Calculated properties

With r2SCAN+rVV10, we obtain for wurtzite AlN with Ca on 8.33% of the cation sites and Ti on 8.33% of the cation sites ((0001) film at -1% biaxial strain, one quasi-random Al40Ca4Ti4N48 cell) a density of 3.352 g/cc, an effective polar phonon frequency perpendicular to c of 637 cm-1 and an ω_eff,∥ of the polar phonons (∥ c) of 558 cm-1.
With DFT-r2SCAN, we obtain for amorphous-phase TiN (without spin) (remark: not checked against measurements; a learned potential made the glass) a density of 4.77 g/cc and a density of states at the Fermi level of 0.40 states/(eV atom).
With r2SCAN+rVV10, we obtain for polar orthorhombic (Pca21) ZrO2 with Y on 12.5% of the cation sites and F on 6.25% of the anion sites (stress-free, one quasi-random Zr28Y4O60F4 cell) a density of 5.903 g/cc and an effective polar phonon frequency of 299 cm-1.
With DFT-PBEsol, we obtain for randomly placed Si vacancies in RuSi [Pm-3m] (11.8 per 100 lattice sites, or 24% of the Si sites) a density of 8.71 g/cc and a relative volume difference from the pristine crystal with the same number of sites (uncertain by 0.5 percentage points or more) of -5.6 %.
With rev-vdW-DF2, we obtain for solid W(C11H19N2)2(NtBu)2 (C11H19N2 has SMILES CC(C)(C)c1cc(C(C)(C)C)[n-]n1) (molecular crystal, space group P21/c, 4 formula units per primitive cell) a density of 1.346 g/cc and a lattice parameter (unique axis) of 10.902 angstrom.
With r2SCAN+rVV10, we obtain for monoclinic (P21/c) HfO2 with Gd on 12.5% and Ge on 6.25% of cation sites and compensating vacancies on 3.12% of O sites (stress-free, one quasi-random Hf26Gd4Ge2O62 cell) (remark: a more distorted form of the stress-free monoclinic phase is lower) a density of 9.491 g/cc and an effective polar phonon frequency of 329 cm-1.
With r2SCAN+rVV10, we obtain for Be-doped tetragonal (P42/nmc) HfO2 with Be on 6.25% of cation sites and compensating vacancies on 3.12% of O sites (stress-free, one quasi-random Hf30Be2O62 cell) (remark: the tetragonal cell is distorted, and is tetragonal only on average) a density of 10.060 g/cc and an effective polar phonon frequency of 240 cm-1.
Calculations on Pca2₁ Hf0.5Zr0.5O2 with 3.12% Ge on the cation sites (stress-free, one quasi-random Zr16Hf15GeO64 cell) with r2SCAN+rVV10 yield a density of 8.118 g/cc and an effective polar phonon frequency of 306 cm-1.
Calculations on randomly placed interstitial C atoms in RuAl [Pm-3m] (6.1 per 100 lattice sites) with DFT-PBEsol yield a density of 7.85 g/cc and a relative volume difference from the pristine crystal with the same number of sites (uncertain by 0.5 percentage points or more) of 3.9 %.
With r2SCAN+rVV10, we obtain for Hf0.5Zr0.5O2 (polar orthorhombic Pca2₁) doped with Lu on 6.25% of the cation sublattice and charge-balanced by vacancies on 1.56% of O sites ((001) film at +2% biaxial strain, one quasi-random Hf15Zr15Lu2O63 cell) a density of 8.080 g/cc and an effective polar phonon frequency of 284 cm-1.
Calculations on wurtzite AlN with Sc on 50% of the cation sites, with the dopants filling adjacent basal planes in turn (stress-free, Al24Sc24N48 cell) with r2SCAN+rVV10 yield a density of 3.379 g/cc, an effective polar phonon frequency perpendicular to c of 579 cm-1 and an ω_eff,∥ of the polar phonons (∥ c) of 523 cm-1.
Calculations on randomly placed Al atoms on Sc sites in ScAl [Pm-3m] (6.1 per 100 lattice sites, or 12% of the Sc sites) with DFT-PBEsol (remark: many defects may have changed form on relaxing; a cell changed shape, which a film might not allow) yield a density of 3.12 g/cc and a relative volume difference from the pristine crystal with the same number of sites (uncertain by 0.5 percentage points or more) of -1.3 %.